Simulation summary

Sr₃Al₂SnSi in Imm2, No. 44; r²SCAN (remark: metallic, and in good metals electrons carry most of the heat); bulk over shear modulus 1.38; longitudinal sound speed 4.77 km/s; transverse sound speed 2.89 km/s; mean sound speed 3.20 km/s; Debye temperature 307 K; minimum lattice thermal conductivity 0.61 W/(m K)
Ba₉Zn₄N in I4/m, No. 87; r²SCAN (remark: metallic, and in good metals electrons carry most of the heat); bulk over shear modulus 2.28; longitudinal sound speed 2.42 km/s; transverse sound speed 1.27 km/s; mean sound speed 1.42 km/s; Debye temperature 125 K; minimum lattice thermal conductivity 0.24 W/(m K)
SrAgAuZn in R3m; r²SCAN (remark: metallic, and in good metals electrons carry most of the heat); bulk over shear modulus 2.40; longitudinal sound speed 3.21 km/s; transverse sound speed 1.66 km/s; mean sound speed 1.86 km/s; Debye temperature 193 K; minimum lattice thermal conductivity 0.44 W/(m K)
Sr₄CoIr₃O₁₂ in P1̄, No. 2; r2SCAN+U; bulk over shear modulus 2.62; longitudinal sound speed 5.62 km/s; transverse sound speed 2.83 km/s; mean sound speed 3.17 km/s; Debye temperature 409 K; minimum lattice thermal conductivity 1.2 W/(m K)